## amorphous oxide of In and Zn in the atomic ratio 5:1, In atom (bonded to 5 O; 3.90 Å from the defect) at interstitial H (charge +1; as a hydroxyl; nearest metals In at 2.5 Å, In at 2.6 Å, In at 2.7 Å, In at 2.8 Å and In at 3.2 Å)
r2SCAN meta-GGA results
remark: such values missed their lab check, which had only other elements; a learned potential made the glass
quadrupole coupling C_Q of ¹¹⁵In: -175 MHz
field-gradient asymmetry η: 0.17